DFT results

Formula & Symmetry & System & measured & Functional & Remark & Result \\
\hline
δ-hafnium nitride (110) surface & - & 9.6 Å slab & HfN (Fm-3m): work function = 3.7 eV & PW91 & - & E_vac − E_F 3.7 eV \\
AlIn3 & Pm-3m & - & - & TPSS & - & calculated band-gap energy 0.0 eV \\
CdSnO3 & C2/m & - & - & PBE+D3 & doubtful: it includes the strain energy of another functional's geometry & formation energy per atom -1.4 eV/atom \\
monoclinic PdAsP & Cc & - & - & r2SCAN meta-GGA & doubtful: it includes the strain energy of another functional's geometry & formation energy per atom -0.4 eV/atom \\
tetragonal ordered Sc0.5Al0.5N & P4/mmm & - & - & r2SCAN meta-GGA & - & unit cell dimension a 3.045 Å; unit-cell edge length c 4.319 Å \\
rhombohedral germanium telluride (11-20) surface & - & 10.4 Å slab & bulk GeTe (R3m): optical gap = 0.5 eV & PW91 & - & calculated band-gap energy 0.6 eV \\
monoclinic GeSi2N4 & Pm & oxygen on the nitrogen site (site 5 of 8), sublattice concentration 1/16 & - & DFT (PBEsol) & - & unit cell dimension a 7.812 Å; length of lattice vector b 2.961 Å; unit-cell edge length c 7.835 Å; average distance from the impurity site to the 3 nearest atoms 1.881 Å; per-atom volume change ΔV/V_0 1.229 % \\
orthorhombic ordered PbS0.2Se0.8 (100) surface & Immm & 8.7 Å slab & - & HSE06 hybrid DFT & - & electron affinity 3.4 eV \\
orthorhombic Ga2AsBr & Pmn21 & - & - & DFT-LDA & - & CBM effective mass 0.46 m₀ \\
GeSi2C2Sn & P3m1 & - & - & SevenNet-0 (machine-learned potential) & - & lowest q = 0 optical phonon frequency ν_opt (minus sign if imaginary) 86.19 cm-1 \\
tetragonal ZnCd4S4Te & I-4m2 & - & - & PET-OMat-S (machine-learned potential) & - & bulk elastic modulus 51 GPa \\
Ti4HgPbC2 & P-6m2 & neutral Ti vacancy (site 1 of 2), 32-atom cell, from the pure elements & - & optB88-vdW & doubtful: it includes the strain energy of another functional's geometry & formation energy E_f 3.7 eV \\
Ag & Fm-3m & neutral Ag vacancy, 27-atom cell & - & DFT (PBEsol) & doubtful & density of electronic states g(E) within roughly 0.4 eV on either side of the Fermi level 0.332 states/eV per atom \\
Ba2SrTi3O9 & Amm2 & neutral Ba vacancy (site 1 of 2), 30-atom cell & - & DFT (PBEsol) & doubtful: the moment doesn't fit the electron count, so bands are partly filled on this k-mesh & total spin moment per cell 0.578 μ_B; highest spin magnetic moment among all atomic sites 0.053 μ_B \\
trigonal EuZn2P2 (11-20) surface & P-3m1 & 4.0 Å slab & - & DFT (PBEsol) & - & electron affinity 3.1 eV \\
aluminum arsenide (AlAs) & - & (110) surface slab, with a thickness of about 10 Å & - & BLYP+D3(BJ) & - & electron affinity 4.0 eV \\
monoclinic gallium niobate (GaNbO4) & C2/m & (100) face, 17.9 Å slab & - & DFT (PBEsol) & - & electron affinity 4.4 eV \\
ThCl4 & I41/amd & (110) surface, 14.9 Å film & - & r2SCAN meta-GGA & - & surface energy γ 0.3 J/m^2 \\
monoclinic Zn2InGaAl2O8 & C2/m & - & - & DFT-LDA & - & excess enthalpy over a mechanical mixture of Imma ZnInAlO4 and Imma ZnGaAlO4 6.334 meV per atom \\
Li2SbNbO6 & Amm2 & (010) surface, 10.0 Å film & - & DFT (PBEsol) & - & valence band maximum below the vacuum level 7.6 eV \\
tetragonal Hf2V2GeSi & P4mm & molybdenum on the vanadium site, sublattice concentration 1/8 & - & DFT (PBE) & - & density of electronic states g(E) within roughly 0.4 eV on either side of the Fermi level 0.430 states/eV per atom \\
tetragonal TiZrCN (110) surface & P4/mmm & 11.2 Å slab & - & r²SCAN+rVV10 & - & E_vac − E_F 3.1 eV \\
orthorhombic ordered W0.5Mo0.5Te2 & Pmn21 & 2D form, 2-layer-thick film & - & PBE+D3(BJ) & - & cleavage energy 0.6 J/m^2 \\
rhombohedral Ga2NAs (11-20) surface & R3m & 5.4 Å slab & - & DFT (PBEsol) & - & surface energy γ 0.5 J/m^2 \\